vacuum-separated HfO$_2$ (001) slab containing 6 cation planes and constructed from the tetragonal structure (space group P42/nmc), indexed on a 3.6 × 3.6 × 5.2 Å cell, with 3 H2O taken up on each face per 25 Å² cell by r²SCAN+rVV10 (remark: not checked against measurements; the film left that phase as it relaxed, and what it became depends on the search; some molecules are loosely bound and turn easily; sensitive to the arrangement of H) → average bond distance in metal layer 1 counting from the face with the higher vacuum energy 2.112 Å, average bond distance in metal layer 2 counting from the face with the higher vacuum energy 2.109 Å, average bond distance in metal layer 3 counting from the face with the higher vacuum energy 2.109 Å, average bond distance in metal layer 4 counting from the face with the higher vacuum energy 2.109 Å, average bond distance in metal layer 5 counting from the face with the higher vacuum energy 2.109 Å, average bond distance in metal layer 6 counting from the face with the higher vacuum energy 2.111 Å
a free-standing (011) film of 3 cation layers cut from non-polar orthorhombic (Pbcn) Hf0.5Zr0.5O2, indexed on a 4.9 × 5.7 × 5.2 Å cell, Hf and Zr in alternate planes, bare by r²SCAN+rVV10 (remark: not checked against measurements; it may have no barrier to the lower form; only metastable) → average bond distance in metal layer 1 counting from the face with the higher vacuum energy 1.999 Å, average bond distance in metal layer 2 counting from the face with the higher vacuum energy 2.072 Å, average bond distance in metal layer 3 counting from the face with the higher vacuum energy 1.997 Å
a free-standing (001) film of 8 cation layers cut from polar orthorhombic (Pca21) ZrO2, polar axis c, with 2 × (O replaced by 2 F) on each face per 27 Å² cell, faces named by its polarization as cut by r²SCAN+rVV10 (remark: not checked against measurements; the film left that phase as it relaxed, and what it became depends on the search) → average bond distance in metal layer 1 counting from the positively polarised surface 2.095 Å, average bond distance in metal layer 2 counting from the positively polarised surface 2.130 Å, average bond distance in metal layer 3 counting from the positively polarised surface 2.127 Å, average bond distance in metal layer 4 counting from the positively polarised surface 2.127 Å, average bond distance in metal layer 5 counting from the positively polarised surface 2.127 Å, average bond distance in metal layer 6 counting from the positively polarised surface 2.127 Å